First-principles data

## Sb(0001) on HfO2(110) (polar orthorhombic hafnia structure)
r2SCAN+rVV10 results
remark: this method failed a lab check: a work of adhesion's change between two substrates
reversible work per unit area to separate the interface into two free surfaces: 0.57 J/m2
work of adhesion (capped at twice the metal surface energy): 0.42 J/m2
contact angle (CA): 0 degrees